Task: estimate the r2SCAN with HSE06 band edges result for Al_{Zr} in t-ZrO2 (at the chemical-potential limit giving the lowest formation energy, Δμ(Al) = -6.62 eV, Δμ(Zr) = -8.96 eV (elemental references)) (remark: not checked against measurements).
Answer: E_f(q = +2, E_F = E_VBM) -0.39 eV, E_f(q = +1, E_F = E_VBM) 0.74 eV, E_f(q = 0, E_F = E_VBM) 2.58 eV, E_f(q = -1, E_F = E_VBM) 3.60 eV and defect formation energy at mid-gap 0.74 eV

Q: What does r2SCAN with HSE06 band edges give for Ru_{i} in hexagonal La2O3 in P-3m1 (growth conditions chosen to minimise the dopant's formation energy, Ru chemical potential 0 eV referenced to the element) (remark: a lower state may be missing; an unsure finite-size correction; not checked against measurements)?
A: The E_f(q = +6, E_F = E_VBM) is -5.98 eV, the E_f(q = +5, E_F = E_VBM) is -5.90 eV and the E_f(q = +4, E_F = E_VBM) is -4.90 eV.

Task: estimate the r2SCAN with HSE06 band edges result for Ta_{i} in ceria (CeO2) (growth conditions chosen to minimise the dopant's formation energy, Ta chemical potential -3.22 eV referenced to the element) (remark: a lower state may be missing; an unsure finite-size correction; not checked against measurements).
Answer: E_f(q = +5, E_F = E_VBM) -8.62 eV, E_f(q = +4, E_F = E_VBM) -6.59 eV and defect formation energy at mid-gap 0.45 eV

Q: What does r2SCAN+rVV10 with HSE06 band edges give for Al_{i} in wurtzite CdS in P6_3mc (growth conditions chosen to minimise the dopant's formation energy, Al chemical potential -0.9 eV referenced to the element) (remark: a lower state may be missing; the guest may have taken a host atom's site; not checked against measurements)?
A: The E_f(q = +2, E_F = E_VBM) is -0.90 eV and the E_f(q = +1, E_F = E_VBM) is 0.77 eV.

Task: estimate the r2SCAN with HSE06 band edges + a polaron self-interaction correction result for Ga_{Si} in low quartz (SiO2) (at the chemical-potential limit giving the lowest formation energy, Δμ(Ga) = -3.57 eV, Δμ(Si) = -6.86 eV (elemental references)) (remark: not converged with the cell's size; not checked against measurements).
Answer: E_f(q = 0, E_F = E_VBM) 2.00 eV

Task: estimate the r2SCAN with HSE06 band edges result for Fe_{Ta} in orthorhombic Ta3N5 (site 4c, CN = 6 (N), d_mean = 2.08 Å, Δμ(Fe) = 0 eV, Δμ(Ta) = -1.68 eV vs. elemental references) (remark: the defect may not keep this charge in a larger cell; not checked against measurements).
Answer: E_f(q = -4, E_F = E_VBM) 10.92 eV

Task: estimate the r2SCAN with HSE06 band edges result for Sb_{Al} in monoclinic ordered In0.125Al0.875N in Cm (ordered alloy, 2a site coordinated by 4 N at an average distance of 1.91 Å, Δμ_Sb = -0.5 eV and Δμ_Al = -3.06 eV relative to the elemental phases) (remark: the defect may not keep this charge in a larger cell; not checked against measurements).
Answer: E_f(q = -2, E_F = E_VBM) 13.19 eV and E_f(q = -3, E_F = E_VBM) 18.36 eV

Q: What does r2SCAN with HSE06 band edges give for Ni_{i} in rutile (TiO2) (growth conditions chosen to minimise the dopant's formation energy, Ni chemical potential 0 eV referenced to the element) (remark: a lower state may be missing; not checked against measurements)?
A: The E_f(q = +4, E_F = E_VBM) is -6.58 eV, the E_f(q = +3, E_F = E_VBM) is -5.55 eV, the E_f(q = +2, E_F = E_VBM) is -3.94 eV, the E_f(q = 0, E_F = E_VBM) is 2.15 eV and the defect formation energy at mid-gap is -0.57 eV.

Task: estimate the r2SCAN with HSE06 band edges result for H_{i} in cubic diamond (C) (growth conditions chosen to minimise the dopant's formation energy, H chemical potential -0.71 eV referenced to the element) (remark: not checked against measurements).
Answer: E_f(q = +1, E_F = E_VBM) 4.14 eV, E_f(q = 0, E_F = E_VBM) 5.66 eV, E_f(q = -1, E_F = E_VBM) 9.60 eV and defect formation energy at mid-gap 5.66 eV

Task: estimate the r2SCAN with HSE06 band edges result for Be_{C} in 3C-SiC in F-43m (at the chemical-potential limit giving the lowest formation energy, Δμ(Be) = -0.13 eV, Δμ(C) = -0.59 eV (elemental references)) (remark: an unsure finite-size correction; not checked against measurements).
Answer: E_f(q = +4, E_F = E_VBM) 1.21 eV and E_f(q = +3, E_F = E_VBM) 2.00 eV

Q: What does r2SCAN with HSE06 band edges give for Cr on Ba's site in rhombohedral BaTiO3 in R3m (in the growth that favours it most, with chemical potentials relative to the elements of 0 eV for Cr and -2.77 eV for Ba) (remark: not checked against measurements)?
A: The E_f(q = +4, E_F = E_VBM) is -4.94 eV, the E_f(q = +3, E_F = E_VBM) is -4.33 eV, the E_f(q = +2, E_F = E_VBM) is -2.26 eV, the E_f(q = +1, E_F = E_VBM) is -0.97 eV, the E_f(q = 0, E_F = E_VBM) is 1.81 eV and the defect formation energy at mid-gap is 1.01 eV.

Q: What does r2SCAN with HSE06 band edges give for Si_{O} in beta-Ga2O3 in C2/m (4i Wyckoff site, 3 Ga neighbours, mean distance 1.87 Å, most favourable growth conditions, Δμ_Si = -2.33 eV and Δμ_O = -3.37 eV relative to the elemental phases) (remark: a lower state may be missing; an unsure finite-size correction; not checked against measurements)?
A: The E_f(q = +4, E_F = E_VBM) is -6.68 eV and the E_f(q = +3, E_F = E_VBM) is -2.90 eV.

Q: What does HSE06 give for Re_{Si} in β-Si3N4 (atoms exchanged with reservoirs of the pure elements) (remark: an unsure finite-size correction; a hybrid suits this metal reservoir poorly; not checked against measurements)?
A: The E_f(q = -5, E_F = E_VBM) is 29.18 eV.

Q: What does r2SCAN with HSE06 band edges give for Ru on Hf's site in monoclinic HfO2 in P21/c (in the growth that favours it most, with chemical potentials relative to the elements of 0 eV for Ru and -7.82 eV for Hf) (remark: not converged with the cell's size; not checked against measurements)?
A: The E_f(q = +3, E_F = E_VBM) is -1.37 eV.

Q: What does r2SCAN with HSE06 band edges + a polaron self-interaction correction give for Br on O's site in HfZrO4 in P-1 (an ordered alloy, on the 2i site with 1 Hf + 2 Zr + 1 O neighbours at a mean 2.20 Å, in the growth that favours it most, with chemical potentials relative to the elements of -1.94 eV for Br and -5.3 eV for O) (remark: not converged with the cell's size; not checked against measurements)?
A: The E_f(q = 0, E_F = E_VBM) is 4.10 eV.

Q: What does r2SCAN+rVV10 with HSE06 band edges give for Be_{B} in h-BN in P6_3/mmc (at the chemical-potential limit giving the lowest formation energy, Δμ(Be) = -1.41 eV, Δμ(B) = -1.77 eV (elemental references)) (remark: not checked against measurements)?
A: The E_f(q = -1, E_F = E_VBM) is 4.25 eV and the defect formation energy at mid-gap is 1.50 eV.